Computed values

When the gas-phase dissociation HfBr(NMe2)⁺ → Hf(NMe2) + Br⁺ is calculated with ωB97M-V//ωB97X-D3(BJ) (remark: not checked against measurements; includes a large, rough spin-orbit shift), the E_diss at 0 K is 9.55 eV.

We ran r2SCAN+rVV10 on Zn-Si co-doped wurtzite AlN with 16.7% Zn and 16.7% Si on the cation sites ((0001) film, in-plane biaxial strain +2%, a single quasi-random Al32Zn8Si8N48 configuration) and found that its average Bader charge per Al atom is 2.50 e, its average Bader charge per Zn atom is 1.11 e, its average Bader charge per Si atom is 3.13 e and its average Bader charge per N atom is -2.37 e.

When an O atom (neighbours Zn at 1.95 Å (which has 4 O), Zn at 1.97 Å (5 O), Zn at 1.98 Å (4 O); H at 2.20 Å; 2.2 Å from the defect) with the most spin in its sphere at interstitial H (charge 0; as H on metal; nearest metals Zn at 1.6 Å, Zn at 1.7 Å, Ga at 2.6 Å, Zn at 2.7 Å and Zn at 2.9 Å) in amorphous ternary oxide containing gallium and zinc in a mole ratio of 1 to 2 is calculated with LAK on r2SCAN geometries (remark: a learned potential made the glass; the structure isn't a minimum in HSE06; this form is never the stable one in HSE06), the A_iso(¹⁷O) is -49.0 MHz, the smallest-magnitude principal component of the oxygen-17 hyperfine interaction is -16.0 MHz, the intermediate-magnitude principal component of the oxygen-17 hyperfine interaction is -16.0 MHz and the ¹⁷O hyperfine principal value (largest in magnitude) is -113 MHz.

When the gas-phase silylation WH2Cp2 + SiH4 → WH(SiH3)Cp2 + H2 is calculated with transition-state theory with Eckart tunneling on PBE0-D3(BJ)//ωB97X-D3(BJ) (remark: not checked against measurements), the log₁₀[k_∞(100 °C)/(cm³ molec⁻¹ s⁻¹)] is -39.5, the log₁₀[k_∞(200 °C)/(cm³ molec⁻¹ s⁻¹)] is -34.1, the log₁₀[k_∞(300 °C)/(cm³ molec⁻¹ s⁻¹)] is -30.6 and the log₁₀[k_∞(400 °C)/(cm³ molec⁻¹ s⁻¹)] is -28.0.

When SiH3SiH2SiH2 adsorbed on Si-terminated TiSi(210) (axes b < c < a) is calculated with optB88-vdW//rev-vdW-DF2 (remark: the same calculation in rev-vdW-DF2 missed its lab check; an adsorbate has partly split), the formation energy ΔE_f with respect to gaseous SiH4 and H2 is -2.04 eV.

When wurtzite-structure Al0.67Sc0.33N with 8.33% of its cation sites occupied by Lu (zero pressure, one Al28Sc16Lu4N48 SQS, single-domain state) is calculated with HSE06 (remark: not checked against measurements), the elastic modulus C11 is 288 GPa, the elastic modulus C12 is 148 GPa, the elastic modulus C13 is 134 GPa, the elastic modulus C33 is 189 GPa and the elastic modulus C44 is 101 GPa.

We ran r2SCAN+rVV10 on r2SCAN geometries on an extra Zn atom in amorphous Si3N4 (charge +2, Fermi level at mid-gap, mean over cells' lowest sites) (remark: not checked against measurements; a learned potential made the glass; the guest binds to a flaw of the glass in some cells) and found that its formation energy in the Zn-rich limit (bulk Zn reference) is 1.36 eV and its solution energy with a gas-phase Zn atom as reference is -0.33 eV.

When the gas-phase reaction [Ga(NCO)3]2 → 2 Ga(NCO)3 is calculated with a collision-limit estimate on PBE0-D3(BJ) (remark: not checked against measurements), the log10 k_∞ (s⁻¹), upper bound, 200 °C is 2.2, the log10 k_∞ (s⁻¹), upper bound, 300 °C is 5.1 and the log10 k_∞ (s⁻¹), upper bound, 400 °C is 7.1.

When a boron interstitial in 4H-silicon carbide (4H polytype, charge +2, spin 1/2, about C3v symmetry, nucleus: B with 3 C at 1.66 to 1.67 Å and 3 Si at 2.15 Å, part of the defect and with the most spin) is calculated with PBEsol on HSE06 geometries, the ¹¹B isotropic HFCC is 207 MHz, the A_dip(¹¹B) (A∥ = A_iso + 2A_dip) is 24.6 MHz, the boron-11 quadrupole coupling constant (QCC) is -0.32 MHz and the ∫(ρ↑ − ρ↓) dV over the atom's Voronoi cell is 0.370 electrons.

We ran HSE06 on r2SCAN geometries on an O atom (bonded to 3 In and 1 Ga; to 2 In and 1 Ga without the defect; 3.96 Å from the defect) at an O vacancy (charge 0; the missing O was bonded to 1 Ga and 2 Zn; nearest metals Ga at 1.5 Å, Zn at 1.5 Å, Zn at 2.2 Å, Ga at 3.2 Å and Ga at 3.6 Å) in glassy InGaZnO4 (remark: such values missed their lab check; a learned potential made the glass) and found that its ¹⁷O quadrupole coupling C_Q (eQV_zz/h) is 3.14 MHz.

We ran LAK + Landauer transport on C interstitial at the asymmetric 64° (8 -9 1 12)/(3 2 -5 -18) grain boundary in hcp Ru (position 44 in the MLIP stability order of 106 sites (most stable = 1), coverage of 0.8 solute atoms per nm²) (remark: the same calculation in r2SCAN missed its lab check on pure metals' clean boundaries) and found that its increase in resistance-area product over the clean boundary is 0.036 fΩ m², its RA product is 0.735 fΩ m², its mean electron reflectivity seen from the (8 -9 1 12) grain is 55.1 %, its mean electron reflectivity seen from the (3 2 -5 -18) grain is 56.9 % and its specific Landauer conductance (per unit area) is 0.7621 ×10¹⁵ S/m².

When Mg on C's site in C in Fd-3m (in its lowest form at each charge) is calculated with HSE06, the elastic dipole P at charge -2, Fermi level at the valence band maximum, with P_ij = P δ_ij (positive for expansion of the host) is 32.8 eV.

We ran r2SCAN on a chlorine interstitial in titanium trialuminide (Al3Ti) in I4/mmm, No. 139 (Al3Ti-type structure) (remark: not checked against measurements; a host atom left its site as it relaxed) and found that its formation energy relative to the most stable Cl site in the extreme Al-rich limit, where a native defect has zero formation energy is 2.58 eV, its formation energy relative to the most stable Cl site in the extreme Ti-rich limit, where a native defect has zero formation energy is 2.84 eV and its E_f − E_f,min for Cl sites at mid-range chemical potentials is 2.51 eV.

When germanium (Ge) in Fd-3m, No. 227 (uniaxial tension along [100] superimposed on a constant hydrostatic pressure of 8 GPa, other stress components relaxed, stress and strain relative to the hydrostatic state) is calculated with r2SCAN, the true tensile stress at 15% strain is 17.7 GPa, the true tensile stress at 17.5% strain is 19.7 GPa and the true tensile stress at 20% strain is 21.2 GPa.

When interstitial chlorine (Cl(i)) diffusion in ruthenium aluminide (RuAl) in Pm-3m, No. 221 (Cl2 atmosphere at 1 bar, treated as a dilute solid solution with no compound precipitation) is calculated with PBEsol + harmonic transition-state theory on rescaled r2SCAN geometries and vibrations (remark: not checked against measurements; the small cell strains the saddle, raising its energy), the log10 P (permeability in atoms/m/s, T = 100 °C) is -61.5, the log10 P (permeability in atoms/m/s, T = 400 °C) is -26.2 and the log10 P (permeability in atoms/m/s, T = 800 °C) is -9.8.

When one B solute atom at a substitutional site 1.7 Å under the FM Ni(100) surface is calculated with BEEF-vdW on rescaled rev-vdW-DF2 geometries (remark: the same calculation in rev-vdW-DF2 missed its lab check on pure metals), the formation energy of substitutional B on the Ni site relative to BH3(g) − 3/2 H2(g) and ferromagnetic Ni(s) is -0.48 eV and the E_segr from a like site at 5.2 Å depth to this site (negative if exothermic) is -0.37 eV.